1. Cl2CuK (No. 122), (001) in-plane biaxial strain of -0.75%: CHGNet 0.3.0 (machine-learned potential) V/N 25 Å³/atom
2. Ta4NbW (C2/m), +0.8% biaxial strain in the (010) plane: r2SCAN+D3(BJ) V/N 18 Å³/atom
3. O8SiSn6 (No. 216), under +2.25% shear between [110] and [001]: r²SCAN (remark: without LO-TO splitting) highest phonon wavenumber at q = 0 (without LO–TO splitting) 886 cm-1
4. B2CoMo2 (No. 71), biaxially strained by +1% in the (001) plane, cell otherwise fixed: HISS theoretical energy gap 0.0 eV
5. TaRu2Ge (Fm-3m): r²SCAN (remark: doubtful) crystal density 12.92 g/cm^3
6. Ga2SSeTe2Zn (No. 1): PET-MAD-S 1.6+D3(BJ) (machine-learned potential) bulk modulus K 41 GPa
7. HKRb2Te (No. 123), +2% [100] uniaxial strain: WC V/N 33 Å³/atom
8. CSi7 (No. 160): vdW-DF2 near-Fermi-level density of states (DOS, window half-width ≈ 0.2 eV) 0.037 states/eV per atom
9. Co3Fe3Si3Ta2Ti (No. 44): PET-OMat-S (machine-learned potential) bulk modulus K 221 GPa
10. L21 Co2GaMn, (111) in-plane biaxial strain of -1%: r²SCAN lowest zone-center optical phonon frequency (negative if imaginary) 232.3 cm-1
11. GeHgLi2S2Se2 (No. 5): r²SCAN V/N 23 Å³/atom
12. GeTi (No. 123): r²SCAN crystal density 5.787 g/cm^3, average nearest-neighbor distance 2.827 Å, unit-cell parameter a 2.899 Å, cell length c 12.34 Å, mean bond length between the Ge site and its 12 nearest neighbours 2.930 Å; vs experiment: GeTi (orthorhombic, Pmm2): density = 5.86 g/cm³